glassy InGaZnO4, O atom (bonded to 3 In and 1 Ga; 2.85 Å from the defect) at interstitial H (charge -1; as a hydroxyl; nearest metals Ga at 2.6 Å, Zn at 2.6 Å, Zn at 2.8 Å, In at 2.9 Å and In at 3.1 Å) | r2SCAN (remark: not checked against measurements; a learned potential made the glass; metals trap two of the electrons, and in HSE06 such forms are almost never as stable as charge +1; without the cell's charged background, about 0.2 eV higher per unit of positive charge; with the core hole its sign may differ) | initial-state O 1s binding-energy shift (relative to its element's mean in the defect-free film): 0.01 eV | initial-state O 1s binding-energy shift (relative to the same atom without the defect): 0.12 eV